Computed values

At the DFT (PBEsol) level, hcp Cu (No. 194) (pressurized to 6 GPa) shows a near-Fermi-level density of states (DOS, window half-width ≈ 0.2 eV) of 0.316 states/eV per atom.
At the SevenNet-l3i5 (machine-learned potential) level, In2GaAl3P3As3 (No. 8) shows an atomic volume of 24.0 Å³ per atom.
At the r2SCAN meta-GGA level, BaTi2HfO6 (No. 123) (pressurized to 4 GPa) shows a (V − V0)/V0 of -1.975 %.
At the DFT (PBE) level, ordered In0.5Al0.5Sb (No. 160) shows a c33 of 83.17 GPa, a c44 of 20.99 GPa, a polycrystalline Poisson's ratio ν (Hill average) of 0.264, a HV (empirical estimate) of 3.565 GPa, a longitudinal wave speed cL in a polycrystal of 3.906 km s⁻¹ and a transverse elastic wave velocity in the polycrystal of 2.213 km s⁻¹.
According to Stillinger-Weber (force field), Cd2Hg2SeTe3 (Pmm2) has a Voigt–Reuss–Hill shear modulus of 18.43 GPa and a Hill Young's modulus EH of 48.60 GPa.
According to PBE+D3(BJ), GeSn3S7Se (No. 156) has an atomic volume of 22.2 Å³ per atom.
At the PBE+D3(BJ) level, ordered Ge0.5Si0.5C (No. 160) (remark: doubtful: it includes the strain energy of another functional's geometry) shows a formation enthalpy of 0.04 eV per atom.
According to PET-OMAD-S (machine-learned potential), MoTaN2 (No. 123) has an atomic volume of 10.2 Å³ per atom.